amorphous ternary oxide containing indium and zinc in a mole ratio of 1 to 2, Zn atom (bonded to 4 O; 2.57 Å from the defect) at interstitial H (charge +1; as a hydroxyl; nearest metals Zn at 2.4 Å, Zn at 2.4 Å, Zn at 2.5 Å, Zn at 2.6 Å and In at 2.6 Å) / r²SCAN (remark: not checked against measurements; a learned potential made the glass; without the cell's charged background, about 0.2 eV higher per unit of positive charge; with the core hole its sign may differ) / Zn 1s binding energy shift without final-state effects, relative to the Zn average in the defect-free film: 0.31 eV / initial-state ΔBE(Zn 1s) vs. the same atom without the defect: 0.14 eV
amorphous ternary oxide containing gallium and zinc in a mole ratio of 1 to 2, Zn atom (bonded to 4 O; 3.32 Å from the defect) at an O vacancy (charge +2; the missing O was bonded to 4 Zn; nearest metals Zn at 1.9 Å, Zn at 2.1 Å, Zn at 2.4 Å, Zn at 3.0 Å and Zn at 3.3 Å) / r²SCAN (remark: not checked against measurements; a learned potential made the glass; without the cell's charged background, about 0.2 eV higher per unit of positive charge; with the core hole its sign may differ) / Zn 1s binding energy shift without final-state effects, relative to the Zn average in the defect-free film: -0.36 eV / initial-state ΔBE(Zn 1s) vs. the same atom without the defect: -0.27 eV